With r2SCAN, we obtain for LaNiSi₂ (#63) a plasma energy (a) of 4.5 eV, a plasma energy (b) of 3.2 eV and a plasma energy (c) of 5.0 eV. With r2SCAN, we obtain for YCu₈In₃ (#160) a plasma energy of 3.7 eV, a root mean square Fermi speed of 0.66 ×10⁶ m/s, a states of both spins at Fermi level of 0.18 per eV per atom, an electron phonon coupling lambda of 0.17, a transport electron phonon coupling of 0.17 and a phonon energy below which half of the transport coupling lies of 12 meV. With r2SCAN, we obtain for Ru₂Si (#62) a plasma energy (a) of 2.9 eV, a plasma energy (b) of 4.5 eV and a plasma energy (c) of 3.4 eV. With r2SCAN, we obtain for Ba₂ZnGa₄Al₃ (#115) a plasma energy of 3.9 eV, a root mean square Fermi speed of 0.69 ×10⁶ m/s, a states of both spins at Fermi level of 0.27 per eV per atom, an electron phonon coupling lambda of 0.38, a transport electron phonon coupling of 0.38 and a phonon energy below which half of the transport coupling lies of 14 meV.